First-principles data

compound, system, functional, remark, r(S_attacked···S_leaving) [Å], S–Br_mol distance at the attacked S [Å], internuclear distance r from the transferred H to the Br of the attacking molecule [Å], interatomic distance between the departing S and the migrating H [Å]
glassy GeS2, "reaction S-S + HBr → S-Br + H-S of one molecule with one S-S bond, at one 2.06 Å bond picked for a low product, with the attacked S bonded to 1 S and 1 Ge, and the leaving S to 1 S and 1 Ge at an angle of 114° to the bond, in the product", r2SCAN+rVV10, a learned potential made the glass, 3.17, 2.20, 6.45, 1.35